Calculated properties

Compound & Space group & Method & E$_{g}$^dir − E$_{g}$ (DD-r2SCANH) [eV] \\
\hline
Br1 O4 W1 Y1 & #12 & DD-r2SCANH with spin-orbit coupling & 0.37 \\
Mo3 O2 S6 & #150 & DD-r2SCANH with spin-orbit coupling & 0.00 \\
Be1 Cs2 O4 Ti1 & #216 & DD-r2SCANH with spin-orbit coupling & 0.26 \\
O8 Sr3 V2 & #166 & DD-r2SCANH with spin-orbit coupling & 0.20 \\
CaZrTeO6 & P312 & DD-r2SCANH with spin-orbit coupling & 0.20 \\
RaZnOSe & Cmcm & DD-r2SCANH with spin-orbit coupling & 0.00 \\
beta-HfNBr & #166 & DD-r2SCANH with spin-orbit coupling & 0.70 \\
dolomite-type CaSn(BO$_{3}$)$_{2}$ & - & DD-r2SCANH with spin-orbit coupling & 0.37 \\
Al1 F5 Hg1 & #15 & DD-r2SCANH with spin-orbit coupling & 0.00 \\
BaCa(CO3)2 & P21/m & DD-r2SCANH with spin-orbit coupling & 0.13 \\
Al3 As4 Ga1 & #156 & DD-r2SCANH with spin-orbit coupling & 0.00 \\
KAuF6 & R-3 & DD-r2SCANH with spin-orbit coupling & 0.03 \\
B1 Li1 O4 Si1 & #146 & DD-r2SCANH & 0.14 \\
In1 Na1 O2 & #141 & DD-r2SCANH with spin-orbit coupling & 0.44 \\
B1 F1 O1 & #29 & DD-r2SCANH & 0.00 \\
brucite Mg(OH)$_{2}$ & - & DD-r2SCANH & 0.00 \\